According to r2SCAN, Sc5Rh2PdIn2 (P4/mbm, No. 127) has a mean Bader charge (Sc) of 1.48 e, a mean Bader charge (Rh) of -1.91 e, a mean Bader charge (Pd) of -2.02 e and a mean Bader charge (In) of -0.78 e.

At the r2SCAN level, La6Ag2CN (P2_1/c, No. 14) shows an electrons per atom (filled shells, La 5d) of 2.0, a band centre from the Fermi level (filled shells, La 5d) of -1.47 eV, an electrons per atom (filled shells, La 4f) of 0.2, a band centre from the Fermi level (filled shells, La 4f) of -1.50 eV, an electrons per atom (filled shells, Ag 4d) of 9.7 and a band centre from the Fermi level (filled shells, Ag 4d) of -4.95 eV.

According to r2SCAN+rVV10, Ca2IClF2 (P4mm) has a hole mass (in the ab plane) of 0.55 m_e.

At the r2SCAN level, Fe5NiSi2 (P-4m2, No. 115) shows a mean Bader charge (Fe) of 0.10 e, a mean Bader charge (Ni) of -0.40 e and a mean Bader charge (Si) of -0.05 e.

According to r2SCAN, NaCeClF4 (C2/m, No. 12) has a formation energy of -3.39 eV/atom.

According to r2SCAN, Sr2Rh3Ir2B4 (Fmmm) has a states at Fermi level with spin-orbit coupling of 0.34 per eV per atom.

According to r2SCAN, La5Pt2Si2 (Cmce, No. 64) has a nearest neighbours (Si–Si) of 2.49 Å and a nearest neighbours (La–Pt) of 3.01 Å.

At the r2SCAN+rVV10 level, SbSe2 (C2/m, No. 12) shows a bulk over shear modulus of 2.15, a longitudinal sound speed of 2.89 km/s, a transverse sound speed of 1.55 km/s, a mean sound speed of 1.73 km/s, a Debye temperature of 171 K and a minimum lattice thermal conductivity of 0.37 W/(m K).

At the r2SCAN level, ZrMn5P3 (P2_1/m, No. 11) shows a calculated band gap of 0.00 eV.

According to r2SCAN, Ca2Rh3CuAs4 (P-4m2, No. 115) has a calculated band gap of 0.00 eV.

At the r2SCAN+rVV10 level, CsZnAlAs2 (Cmme, No. 67) shows a field gradient Vzz (Cs) of -1.62 ×10²¹ V/m², a field gradient's asymmetry (Cs) of 0.29, a quadrupole coupling size (Cs) of 0.135 MHz, a highest NQR line (Cs) of 0.029 MHz, a field gradient Vzz (Zn) of -18.2 ×10²¹ V/m² and a field gradient's asymmetry (Zn) of 0.04.

According to r2SCAN, PbB4O7 (Pmn21) has an elastic constant (C44) of 116 GPa, an elastic constant (C55) of 134 GPa and an elastic constant (C66) of 129 GPa.